Simulation summary

Calculations on Hf_Mg in Mg3CdTe4 (P-43m, no. 215) (an ordered alloy) with r2SCAN+rVV10 with HSE06 band edges yield a ZPL position for hole capture by a center of charge +1 of 1.50 eV, a relaxation energy for hole capture in charge state +1 of 0.27 eV, an avg. phonon energy (h⁺ capture at q = +1) of 22 meV, a lower bound on the Huang–Rhys factor S for hole capture in charge state +1 of 12.1, a classical hole capture barrier (q = +1) of 1.43 eV and a free-to-bound emission linewidth at 300 K (hole capture in charge state +1) of 0.28 eV.